1. Hg3BiI3 [Pm]: PBEsol mean atomic volume 38.8 Å3/atom
2. Hf3Fe [Cmcm]: PBEsol mean atomic volume 18.7 Å3/atom
3. Na10AsPO8Te2 [P-4m2, No. 115]: PBEsol mean atomic volume 19.5 Å3/atom
4. Fe2UP2 [I4/mmm, No. 139]: SevenNet-0 (machine-learned potential) mean atomic volume 13.5 Å3/atom
5. Au4Lu [I4/m, No. 87]: PET-MAD-S 1.6 (machine-learned potential) mean atomic volume 18.8 Å3/atom
6. Ni2SeTe2 [P-1, No. 2]: PBEsol mean atomic volume 19.6 Å3/atom
7. BaAg2SnSe3Te [P1]: PBEsol mean atomic volume 28.4 Å3/atom
8. Ga2AuCuSc2 [Pmc21, No. 26]: r²SCAN mean atomic volume 17.4 Å3/atom
9. ordered Sr0.5Ca1.5Si0.25Ge0.75 [Pm, No. 6]: HSE06 mean atomic volume 29.5 Å3/atom
10. ZnCaSbH [R3m, No. 160]: r²SCAN mean atomic volume 21.3 Å3/atom
11. ordered GeMgS1.5Te0.5 [Cm, No. 8]: HSE06 mean atomic volume 21.6 Å3/atom
12. W2TaZrC4 [P-1, No. 2]: PET-OMAD-S (machine-learned potential) mean atomic volume 10.9 Å3/atom
13. AgLaSi [Cmcm, No. 63]: HISS mean atomic volume 23.6 Å3/atom
14. SrRbSb [P4/nmm, No. 129]: PET-OMat-S+D3(BJ) (machine-learned potential) mean atomic volume 44.2 Å3/atom
15. Cd2AgCu3I8 [C2, No. 5]: GFN1-xTB (tight binding) mean atomic volume 34.3 Å3/atom
16. Al4Cu2Fe [R-3m, No. 166]: SevenNet-0 (machine-learned potential) mean atomic volume 13.9 Å3/atom
17. ZnHg2Te3 [Cmc21]: r²SCAN mean atomic volume 33.0 Å3/atom
18. Ti2CAs [R-3m, No. 166]: PET-OMAD-S (machine-learned potential) (remark: doubtful: it relaxed to a cell whose proportions differ from the given one's by over 8%) mean atomic volume 13.1 Å3/atom
19. GaInAg2Sr [Imm2, No. 44]: r²SCAN mean atomic volume 23.6 Å3/atom
20. ordered ZnSe0.125Te0.875 [Pmm2, No. 25]: Stillinger-Weber (force field) mean atomic volume 27.6 Å3/atom
21. RhRb2F6 [P-3m1, No. 164]: PBEsol mean atomic volume 16.1 Å3/atom
22. MnFe5Sn2 [Amm2]: PBEsol mean atomic volume 13.2 Å3/atom
23. La3CoAl3Sn2 [P-62m]: r²SCAN mean atomic volume 24.4 Å3/atom
24. Pd3Ga [P63/mmc]: r2SCAN-L mean atomic volume 15.0 Å3/atom